Calculated properties

(1 0 0)-oriented Fe8Pt surface (I4/mmm), thickness t = 4.3 Å | DFT-PBEsol | surface energy γ 2.85 J/m^2
In2ZrCl6 (C2/m), (001) surface, 17.2 Å film | DFT-r2SCAN (remark: doubtful: it includes the strain energy of another functional's geometry) | surface energy γ 0.04 J/m^2
(1 0 0)-oriented Mn3Zn2Ga2 surface (C2/m), thickness t = 13.4 Å | DFT-r2SCAN (remark: doubtful: it includes the strain energy of another functional's geometry) | surface energy γ 1.35 J/m^2
(1 1 0)-oriented CaMgLa2 surface (P4/mmm), thickness t = 11.3 Å | DFT-r2SCAN | surface energy γ 0.70 J/m^2
Sc2Se3 (Fddd), (010) surface, 10.7 Å film | DFT-HSE06 | surface energy γ 0.43 J/m^2
(1 1 0)-oriented Sc5Ru4Rh surface (P4/mmm), thickness t = 6.7 Å | DFT-r2SCAN | surface energy γ 2.08 J/m^2
Ba9In4 (I4/m), (101) surface, 16.2 Å film | DFT-r2SCAN | surface energy γ 0.38 J/m^2
(11-20)-oriented ordered Hf0.5Zr0.5As0.5P0.5 surface (P-3m1), thickness t = 5.5 Å | MACE-MPA-0 (machine-learned potential) | surface energy γ 1.56 J/m^2
CaCuAs (P-6m2), (11-20) surface, 10.2 Å film | SevenNet-0 (machine-learned potential) | surface energy γ 0.82 J/m^2
(1 1 0)-oriented IrNi4Zn5 surface (P4/mmm), thickness t = 4.1 Å | DFT (LDA) (remark: doubtful: it includes the strain energy of another functional's geometry) | surface energy γ 2.38 J/m^2
(10-11)-oriented V3Mn2Al2 surface (R-3m), thickness t = 7.0 Å | DFT-PBEsol | surface energy γ 3.23 J/m^2
(1 1 0)-oriented WAs surface (I4_1md), thickness t = 7.1 Å | DFT-PBEsol | surface energy γ 1.58 J/m^2
(0 0 1)-oriented TiPd4Ni3Ge4 surface (P-42m), thickness t = 6.4 Å | HISS (remark: doubtful: it includes the strain energy of another functional's geometry) | surface energy γ 0.92 J/m^2
(11-20)-oriented Ti4C3Bi surface (R-3m), thickness t = 6.3 Å | MACE-MPA-0 (machine-learned potential) | surface energy γ 2.22 J/m^2
(1 0 1)-oriented Cu2SiSe4 surface (I-42m), thickness t = 18.9 Å | DFT-PBEsol | surface energy γ 0.34 J/m^2
(1 0 0)-oriented AgTlI2 surface (I4/mcm), thickness t = 12.3 Å | DFT-PBEsol | surface energy γ 0.14 J/m^2